Calculated properties

tetragonal Fe2PdNi (P4/mmm) by LDA => density of states within about 0.4 eV of the Fermi level 0.836 states/eV per atom, spin polarisation near the Fermi level -34.60 %, largest spin moment on one atom 2.662 μB
rhombohedral TaW3 (R-3m) by PBE => density of states within about 0.4 eV of the Fermi level 0.411 states/eV per atom
monoclinic ZrSeTe (C2/m) by AM05 => density of states within about 0.4 eV of the Fermi level 0.255 states/eV per atom
trigonal GeSe2 (P-3m1) by PBE => density of states within about 0.4 eV of the Fermi level 0.303 states/eV per atom
orthorhombic Cu2CoSn (Cmcm) by PBE => density of states within about 0.4 eV of the Fermi level 0.720 states/eV per atom, spin polarisation near the Fermi level -15.85 %
CuPt-ordered GaAs0.5Sb0.5 by r2SCAN => density of states within about 0.4 eV of the Fermi level 0.030 states/eV per atom
CsCl-type MgLi by WC => density of states within about 0.4 eV of the Fermi level 0.408 states/eV per atom
cubic Ca2ScReO6 (Fm-3m) by r2SCAN => density of states within about 0.4 eV of the Fermi level 0.241 states/eV per atom